Computed values

LAK on r²SCAN geometries gives an O atom (bonded to 2 In and 1 Ga at 1.81 to 2.17 Å) in a-InGaZnO4 at a low density of 5.53 g/cm³ (defect-free quenched configuration #6) (remark: such values missed their lab check; a learned potential made the glass) a ¹⁷O quadrupole coupling constant (C_Q) of 4.53 MHz.